formula & space group & case & theory & remark & result & expt. \\
\hline
8H-silicon carbide & P6$_{3}$mc, #186 & Cl substitutional on C (site 3 of 4), 3.12% Cl-doped & r2SCAN & - & unit cell dimension a 3.098 Å; c-axis lattice parameter 20.26 Å & - \\
Sn$_{7}$Ir$_{5}$ & I4mm, #107 & Sb substitutional on Sn (site 2 of 3), sublattice concentration 1/21 & r²SCAN+rVV10 & - & electronic DOS in a window of about ±0.4 eV centered on the Fermi energy 0.327 states/eV per atom & - \\
RhLaSi$_{2}$ & P2$_{1}$/m, #11 & - & PBEsol & - & electronic DOS in a window of about ±0.4 eV centered on the Fermi energy 0.569 states/eV per atom & - \\
AlCo$_{2}$Si$_{2}$ & P$\bar{3}$m1, #164 & - & r²SCAN+rVV10 & - & electronic DOS in a window of about ±0.4 eV centered on the Fermi energy 0.322 states/eV per atom & - \\
Ni4SnSiO8 & F-43m & - & PBEsol & - & longitudinal sound velocity v$_{l}$ (polycrystalline) 6.707 km/s; S-wave velocity of the polycrystalline material 3.054 km/s; Debye temperature from elastic constants 473.9 K & - \\
CoLa$_{2}$SrBaTe$_{2}$O$_{12}$ & R3, #146 & - & OFR2 & - & theoretical energy gap 1.26 eV & - \\
ScYAsTe(11$\bar{2}$0) surface & R3m, #160 & d$_{slab}$ = 8.0 Å & PBEsol & - & vacuum work function 3.48 eV & - \\
In$_{2}$HgAgPd$_{4}$Sc$_{8}$ & P2/m, #10 & - & r2SCAN & - & cell volume per atom 19.7 Å3/atom & - \\
K$_{5}$HBr$_{4}$(001) surface & I4/mmm, #139 & d$_{slab}$ = 16.0 Å & optB88-vdW & - & theoretical minimum direct band gap 3.767 eV & - \\
Ni$_{2}$PdPtSi$_{2}$ & P4mm, #99 & neutral Si-on-Pt antisite defect, calculated in a cell of 24 atoms & HSE06 & - & electronic DOS in a window of about ±0.4 eV centered on the Fermi energy 0.223 states/eV per atom & - \\
ordered W$_{0.25}$Mo$_{1.75}$N & Pmm2, #25 & - & OFR2 & - & electronic DOS in a window of about ±0.4 eV centered on the Fermi energy 0.610 states/eV per atom & - \\
Hf3Zr3Ga2O2 & Cm & - & SevenNet-l3i5 (machine-learned potential) & doubtful: it relaxed to a cell whose proportions differ from the given one's by over 8% & cell volume per atom 17.2 Å3/atom & - \\
Pd$_{13}$Te$_{3}$ & Fd$\bar{3}$m, #227 & - & r²SCAN+SOC & doubtful: it includes the strain energy of another functional's geometry & formation enthalpy -0.21 eV atom⁻¹ & - \\
PtSe$_{2}$ (platinum diselenide) & R$\bar{3}$m, #166 & atomically thin sheet, N = 5 layers & r²SCAN+rVV10 & - & cleaving energy 0.38 J/m2 & - \\
SnAg$_{2}$BaSeS$_{2}$Te & P1, #1 & - & r²SCAN0 & - & theoretical energy gap 2.15 eV & - \\
Ru2CuAl3 & P4/nmm & (100) surface, 4.2 Å film & LDA & doubtful: it includes the strain energy of another functional's geometry & surface energy σ 2.38 J/m2 & - \\
Lu$_{2}$Te$_{3}$ (lutetium(III) telluride) & Fddd, #70 & (001) surface plane, d$_{slab}$ = 12.6 Å & HSE06 & - & EA 3.64 eV & - \\
Ag5Se2S & Imm2 & (100) surface, 10.9 Å film & HSE06 & - & theoretical energy gap 0.00 eV & - \\
HfPdIn2 & P4/mmm & Zn substituting for In, 1 in 16 & r2SCAN & - & energy of substitution 0.26 eV & - \\
InAg$_{6}$Sr$_{2}$ & P$\bar{3}$m1, #164 & - & r2SCAN & - & cell volume per atom 23.2 Å3/atom & - \\
PdN$_{2}$O$_{6}$ & P2$_{1}$/c, #14 & atomically thin sheet, thickness 1 layer & rVV10 & - & orientationally averaged effective hole mass (harmonic average) 3.421 m_e & - \\
chalcopyrite silver aluminum disulfide & - & - & HSE06 & - & theoretical maximum bandgap in the neighbourhood of the Fermi energy 3.141 eV; theoretical E$_{gap}$ (HOMO-LUMO) 3.141 eV & band gap 3.13 eV (chalcopyrite) \\
Zn$_{6}$S$_{5}$Se(100) surface & C2, #5 & d$_{slab}$ = 17.2 Å & TM & - & E$_{vac}$ − E$_{VBM}$ 5.95 eV & - \\
La2Zn5Sn & P21/m & neutral La interstitial, 32-atom cell, from the pure elements & HSE06 & doubtful: it includes the strain energy of another functional's geometry & formation enthalpy 1.04 eV & - \\
ordered Sr$_{0.25}$Ca$_{0.75}$Pt$_{2}$ & Cm, #8 & La substitutional on Ca (next to 1 Ca, 12 Pt and 3 Sr), sublattice concentration 1/9 & r²SCAN+SOC & doubtful: it includes the strain energy of another functional's geometry & energy of substitution -0.49 eV & - \\
NbTiCN(110) surface & I4$_{1}$md, #109 & d$_{slab}$ = 7.7 Å & BEEF-vdW & - & vacuum work function 3.76 eV & - \\
Al$_{3}$Co$_{4}$Ti$_{2}$ & P$\bar{3}$m1, #164 & neutral Ti-on-Co antisite defect (8-fold site), calculated in a cell of 36 atoms & vdW-DF-C09 & - & electronic DOS in a window of about ±0.4 eV centered on the Fermi energy 0.888 states/eV per atom; spin polarization near E$_{F}$ -1.91 %; net magnetic moment of the simulation cell (spin only) 2.959 Bohr magnetons; largest atomic spin magnetic moment 0.569 Bohr magnetons & - \\
In$_{3}$PAs$_{2}$ & P$\bar{3}$m1, #164 & - & MS-B86bl & doubtful: it includes the strain energy of another functional's geometry & formation enthalpy -0.01 eV atom⁻¹ & - \\
HgCd$_{7}$Se$_{7}$Te & Cm, #8 & neutral Se vacancy (site 7 of 7), calculated in a cell of 32 atoms & HSE06 & - & theoretical maximum bandgap in the neighbourhood of the Fermi energy 1.389 eV; theoretical E$_{gap}$ (HOMO-LUMO) 1.389 eV & - \\
ordered Rb$_{0.8}$K$_{0.2}$I & Immm, #71 & neutral Rb vacancy (site 2 of 2), calculated in a cell of 30 atoms & PBEsol & doubtful & net magnetic moment of the simulation cell (spin only) 0.322 Bohr magnetons; largest atomic spin magnetic moment 0.047 Bohr magnetons & - \\
IrMgNaH$_{6}$ & F$\bar{4}$3m, #216 & Sn substitutional on Ir, sublattice concentration 1/4 & r2SCAN & - & ⟨d$_{NN}$⟩ (dopant site, 6-fold coordination) 1.900 Å; volume change per atom 9.326 % & - \\
CuNb$_{2}$ & - & (001)-cut slab, roughly 9 Å in thickness, outermost Nb sites occupied by V & PBEsol & - & electronic DOS in a window of about ±0.2 eV centered on the Fermi energy 1.335 states/eV per atom; spin polarization near E$_{F}$ 16.65 %; largest atomic spin magnetic moment 1.381 Bohr magnetons & - \\